First-principles data

Na<sub>2</sub>AgBiS<sub>4</sub> in P4/n, P-4 chemical order, 33% hetero-pairs by DFT (LDA) (remark: doubtful: it includes the strain energy of another functional's geometry) → energy relative to the ordered I-4 structure -43.67 meV per atom